amorphous SiO2 with 4.1 OH/nm², HfCl4 adsorbed on a full inhibitor layer of (tert-butyl)(dimethylamino)dimethylsilane (bound by SiMe2(tBu)(NMe2) + H* → SiC6H15* + C2H7N; 2.1 per nm²), less one molecule per cell,, slab cell with a surface area of 1.45 nm²; optB88-vdW//r²SCAN+rVV10 (remark: not checked against measurements; one patch of a glass that a learned potential made; the slab has a lower form); molecular adsorption energy (negative if bound): -1.19 eV
TiN(111), with a full layer of O in the places of the next N, and H on one O in three, carrying the product of O-H* + Ru(dmbd)(CO)3 → O-Ru(CO)3(dmbd·H)*, reaction Ru(CO)3(dmbd·H)* + H2 → RuH(CO)3(dmbd·H)* + H* (with that H on an atom that held the fragment), lateral cell area 0.93 nm², under 10 Pa of gas; transition-state theory on optB88-vdW//r²SCAN+rVV10 (remark: not checked against measurements; includes a rearrangement of the surface; the product can fall back, so it assumes a further step that takes 1 s; with estimated vibrations); log10 of the net turnover frequency in s⁻¹ at 150 °C, neglecting competing reactions: -7.9; log10 of the net turnover frequency in s⁻¹ at 250 °C, neglecting competing reactions: -8.4; log10 of the net turnover frequency in s⁻¹ at 350 °C, neglecting competing reactions: -8.7; log10 of the net turnover frequency in s⁻¹ at 450 °C, neglecting competing reactions: -9.0